Calculated properties

At the PBEsol level, Fe substituting for Cu (site 2 of 3) in Ca2Cu4AlGe3 (C222) (1 in 12) shows a mean density of states in a window of roughly ±0.4 eV centred on EF of 0.422 states/eV per atom, a spin polarisation near the Fermi level of -2.13 % and a largest on-site spin moment of 1.709 Bohr magnetons.

According to PBEsol, the neutral tin vacancy (VSn) (site 3 of 6) in Sn2GeSi (Pm) (24-atom cell) (remark: doubtful) has a mean density of states in a window of roughly ±0.4 eV centred on EF of 0.263 states/eV per atom.

At the r²SCAN+SOC level, Ir8ZnSn15 (F-43m) shows a mean density of states in a window of roughly ±0.4 eV centred on EF of 0.431 states/eV per atom.

At the PBEsol level, the neutral tin vacancy (VSn) in tin monotelluride (P-3m1) (36-atom cell) shows a mean density of states in a window of roughly ±0.4 eV centred on EF of 0.243 states/eV per atom.

According to HSE06, substitutional zinc on the gold site (ZnAu) (next to 10 Mg) in Mg5Au3 (I4/mcm) (16.7% Zn) (remark: doubtful) has a mean density of states in a window of roughly ±0.4 eV centred on EF of 0.206 states/eV per atom.

At the rVV10 level, PtTe (R-3m) shows a mean density of states in a window of roughly ±0.4 eV centred on EF of 0.500 states/eV per atom.

At the SG4 level, Sr2Pd4As3 (C2) shows a mean density of states in a window of roughly ±0.4 eV centred on EF of 0.435 states/eV per atom.

At the r2SCAN level, Rb2VCl5Br (I4mm) (remark: doubtful: the run may have ended in a false, metastable or unconverged electronic or spin state) shows a mean density of states in a window of roughly ±0.4 eV centred on EF of 0.328 states/eV per atom, a spin polarisation near the Fermi level of 99.29 % and a largest on-site spin moment of 1.062 Bohr magnetons.

At the PBEsol level, the neutral nickel vacancy (VNi) (site 3 of 4) in Ni9Sn2Sb (I4/mmm) (48-atom cell) shows a mean density of states in a window of roughly ±0.4 eV centred on EF of 0.857 states/eV per atom.

According to HSE06, the neutral iron vacancy (VFe) in Fe2GaAl (Fm-3m) (32-atom cell) (remark: doubtful: the run may have ended in a false, metastable or unconverged electronic or spin state) has a mean density of states in a window of roughly ±0.4 eV centred on EF of 0.286 states/eV per atom, a spin polarisation near the Fermi level of -25.62 %, a net spin magnetisation per cell of 34.54 Bohr magnetons and a largest on-site spin moment of 3.079 Bohr magnetons.

According to r2SCAN, Na substituting for Nb in Nb4N5 (I4/m) (1 in 16) has a mean density of states in a window of roughly ±0.4 eV centred on EF of 0.183 states/eV per atom.

According to rev-vdW-DF2, neutral interstitial tantalum (Ta_i) in MoTaS2Se2 (P-6m2) (24-atom cell) has a mean density of states in a window of roughly ±0.4 eV centred on EF of 0.289 states/eV per atom.

According to r²SCAN-L, the neutral copper vacancy (VCu) in Ba4Cu3O6Se (Im-3m) (28-atom cell) (remark: doubtful: the average over energy may be far from the value at the Fermi level itself, and can even change the other way) has a mean density of states in a window of roughly ±0.4 eV centred on EF of 0.402 states/eV per atom.

At the HSE12s level, the neutral zinc vacancy (VZn) in Sc4Ni5Zn (P4/mmm) (40-atom cell) shows a mean density of states in a window of roughly ±0.4 eV centred on EF of 0.474 states/eV per atom.

At the HSEsol level, TaWN (P31m) shows a mean density of states in a window of roughly ±0.4 eV centred on EF of 0.327 states/eV per atom.

At the PBEsol level, a neutral interstitial xenon atom (Xe_i) in Sc3PtZn3Si2 (P31m) (27-atom cell) shows a mean density of states in a window of roughly ±0.4 eV centred on EF of 0.378 states/eV per atom.

According to r²SCAN+D3(BJ)-ATM, Y2TiPd9 (P4/mmm) has a mean density of states in a window of roughly ±0.4 eV centred on EF of 0.429 states/eV per atom.

At the optPBE-vdW level, Zr substituting for Y (next to 3 As and 3 Te) in Y8As3Te4Se (R-3m) (1 in 16) shows a mean density of states in a window of roughly ±0.4 eV centred on EF of 0.424 states/eV per atom.

According to HSE03, Sc5In2Al (Fmmm) has a mean density of states in a window of roughly ±0.4 eV centred on EF of 0.864 states/eV per atom.

At the r2SCAN level, Ga substituting for Al in CrPt2Al (P4/mmm) (25% Ga) shows a mean density of states in a window of roughly ±0.4 eV centred on EF of 0.464 states/eV per atom, a spin polarisation near the Fermi level of 39.99 %, a net spin magnetisation per cell of 15.72 Bohr magnetons and a largest on-site spin moment of 3.551 Bohr magnetons.

According to MS-B86bl, substitutional chromium on the tungsten site (CrW) in WTi2SiC4 (P3m1) (1 in 4) (remark: doubtful: the average over energy may be far from the value at the Fermi level itself, and can even change the other way) has a mean density of states in a window of roughly ±0.4 eV centred on EF of 0.248 states/eV per atom and a spin polarisation near the Fermi level of -6.52 %.

At the PBEsol level, Ca substituting for Zr in rock-salt ZrC (Fm-3m) (1 in 16) shows a mean density of states in a window of roughly ±0.4 eV centred on EF of 0.240 states/eV per atom.

At the MS-PBEl level, TaIrCu3Ni (R3m) shows a mean density of states in a window of roughly ±0.4 eV centred on EF of 0.600 states/eV per atom and an enthalpy of mixing ΔH_mix from the F-43m end members TaIrCu4 and TaIrNi4 of 20.91 meV per atom.

According to HISS, Al substituting for In in Hf2Nb2In (I4/mmm) (1 in 5) has a mean density of states in a window of roughly ±0.4 eV centred on EF of 0.694 states/eV per atom.

At the r²SCAN+SOC level, the neutral tantalum vacancy (VTa) (16-fold site) in Ta6Ru7 (R-3m) (52-atom cell) shows a mean density of states in a window of roughly ±0.4 eV centred on EF of 1.042 states/eV per atom.

According to r2SCAN, Cd4La3GdPd8 (R-3m) has a mean density of states in a window of roughly ±0.4 eV centred on EF of 0.450 states/eV per atom, a spin polarisation near the Fermi level of 0.48 % and a largest on-site spin moment of 6.843 Bohr magnetons.

According to r²SCAN+D3(BJ), Si substituting for In in rock-salt InAs (Fm-3m) (25% Si) has a mean density of states in a window of roughly ±0.4 eV centred on EF of 0.388 states/eV per atom.

According to r2SCAN, substitutional lead on the vanadium site (Pb_V) in vanadium aluminum carbide MAX phase (P6_3/mmc) (25% Pb) (remark: doubtful: the cells may differ in a second way, such as a distortion that only some of them made, so their differences needn't come from the stated change) has a mean density of states in a window of roughly ±0.4 eV centred on EF of 0.575 states/eV per atom.

According to PBEsol, the neutral lithium vacancy (VLi) (6-fold site) in Li2NiO6I (R3) (40-atom cell) has a mean density of states in a window of roughly ±0.4 eV centred on EF of 0.314 states/eV per atom, a spin polarisation near the Fermi level of 44.15 %, a net spin magnetisation per cell of 3 Bohr magnetons and a largest on-site spin moment of 0.579 Bohr magnetons.

At the r2SCAN level, NaCd15O16 (Im-3m) shows a mean density of states in a window of roughly ±0.4 eV centred on EF of 0.449 states/eV per atom.

According to LDA, LaPtSn (P31m) has a mean density of states in a window of roughly ±0.4 eV centred on EF of 0.406 states/eV per atom.

According to PBEsol, PdCd (P4/mmm) has a mean density of states in a window of roughly ±0.4 eV centred on EF of 0.281 states/eV per atom.